Ti5VC3N3 (P3m1) by HSE06 → ΔH$_f$ -1.36 eV atom⁻¹
orthorhombic B$_3$AlP$_3$As (Amm2) by r²SCAN+SOC → ΔH$_f$ -0.16 eV atom⁻¹
triclinic CsPbSe$_3$ (P$\bar{1}$) by PBEsol → ΔH$_f$ -0.52 eV atom⁻¹
trigonal Al$_3$NPAs (P3m1) by HSE06 → ΔH$_f$ -0.59 eV atom⁻¹
trigonal ordered HgS$_{0.625}$Te$_{0.375}$ (P3m1) by r²SCAN+D3(BJ) → ΔH$_f$ -0.19 eV atom⁻¹
hexagonal MgZrAg (P6$_3$/mmc) by PET-MAD-S 1.6 (machine-learned potential) → ΔH$_f$ -0.07 eV atom⁻¹
rhombohedral LaTaAs$_2$ (R$\bar{3}$m) by rMS-RPBEl → ΔH$_f$ -0.85 eV atom⁻¹
orthorhombic Nb$_2$ZrC$_3$ (Immm) by PBEsol → ΔH$_f$ -0.74 eV atom⁻¹
trigonal ordered Nb$_2$W$_{0.5}$Mo$_{0.5}$ (P$\bar{3}$m1) by MACE-MPA-0 (machine-learned potential) → ΔH$_f$ -0.05 eV atom⁻¹
rhombohedral Zr$_2$WV$_3$ (R$\bar{3}$m) by PET-OMat-S (machine-learned potential) → ΔH$_f$ -0.03 eV atom⁻¹
orthorhombic PbZnS$_2$ (Pmn2$_1$) by LDA (remark: doubtful: it relaxed to a cell whose proportions differ from the given one's by over 8%) → ΔH$_f$ -0.66 eV atom⁻¹
cubic CsKGeCl$_6$ (F$\bar{4}$3m) by MACE-MPA-0 (machine-learned potential) → ΔH$_f$ -1.51 eV atom⁻¹